{"formula": "amorphous InGaZnO₄ generated with a cooling rate of 3 K/ps", "case": "O atom (bonded to 1 In and 3 Zn at 1.92 to 2.15 Å), quenched structure 8, no defects", "xc": "r2SCAN", "remark": "such values missed their lab check; a learned potential made the glass", "¹⁷O quadrupolar coupling constant C_Q [MHz]": 1.03, "electric-field-gradient (EFG) asymmetry η": 0.82}